Simulation summary

the Σ7 (111) twist grain boundary in fluorite NiSi2 / PBEsol (remark: not checked against measurements) / ideal work of separation: 1.64 J/m^2
Si vacancy near the Si4O5N2/Si(001) interface, 3.3 Å into the Si from interface 2, at a site bonded to 4 Si / HISS (remark: one site in one model; shallow levels aren't counted; includes a wider rearrangement of the stack; the carrier is trapped on other atoms nearby; probably a metastable form) / stable charge state q for EF = EV (Si): 1 e / stable charge q with the Fermi energy at the bottom of the Si conduction band: -2 e
low-density amorphous InGaZnO4 (mass density 4.75 g/cm³) containing an Cl_i defect, relative to ½Cl2 with EF at the conduction band minimum, for a site whose q = -1 configuration is chloride, Cl bridging two Zn atoms at 2.36 and 2.37 Å / HSE06 (remark: a learned potential made the glass; not checked against measurements; one site in one model) / formation energy in charge state -1: -1.56 eV
gas-phase ion-pair formation e⁻ + Nb(OMe)3 → Nb(OMe)2⁺ + OCH3⁻ + e⁻ / PBE0-D3(BJ)//ωB97X-D3(BJ) (remark: not checked against measurements) / thermodynamic threshold energy at 0 K: 9.14 eV
the reaction RuCl(CO)3* + AlH3Cl* → RuHCl(CO)3* + AlH2Cl* on Al-terminated RuAl(100) / harmonic transition-state theory on rev-vdW-DF2 (remark: this method missed its lab check on barriers; only an estimate, as no saddle converged) / log10 of the forward reaction rate per site in s⁻¹ at unit coverages and 200 °C: 3.0 / log10 of the forward reaction rate per site in s⁻¹ at unit coverages and 300 °C: 5.1 / log10 of the forward reaction rate per site in s⁻¹ at unit coverages and 400 °C: 6.6 / log10 of the reverse rate constant in s⁻¹ at 300 °C, per site at unit coverages: 9.6
amorphous In-Ga-Zn oxide (In:Ga:Zn = 1:1:4), Zn atom (neighbours O at 1.94, 1.99 and 2.01 Å; H at 1.67 Å; nearest metal Zn at 2.76 Å; 1.67 Å from the defect) at interstitial H (charge -1; as H on metal; nearest metals Zn at 1.7 Å, Zn at 1.7 Å, In at 2.8 Å, Ga at 3.0 Å and Zn at 3.4 Å) / HSE06 on r²SCAN geometries (remark: such values missed their lab check; a learned potential made the glass; usually not the lowest form at this charge; the sign means little, as η is near 1) / ⁶⁷Zn NQCC (C_Q): 10.2 MHz / electric-field-gradient (EFG) asymmetry η: 0.94
dissociation of adsorbed SiF2I into adsorbed SiF2 and an adsorbed I atom on Si-terminated PtSi(011) (axes b < a < c) / optB88-vdW//rev-vdW-DF2 (remark: the same calculation in rev-vdW-DF2 missed its lab check) / intrinsic activation energy of the surface step, from the adsorbed reactant: 0.12 eV
*CH3NC(CH3)NCH + *O → *CH3NC(CH3)NC + *OH on Ru(10-15) / harmonic transition-state theory on rev-vdW-DF2 (remark: this method missed its lab check on barriers) / log10 of the forward reaction rate per site in s⁻¹ at unit coverages and 200 °C: 0.1 / log10 of the forward reaction rate per site in s⁻¹ at unit coverages and 300 °C: 2.5 / log10 of the forward reaction rate per site in s⁻¹ at unit coverages and 400 °C: 4.2 / log10 of the reverse rate constant in s⁻¹ at 300 °C, per site at unit coverages: 1.1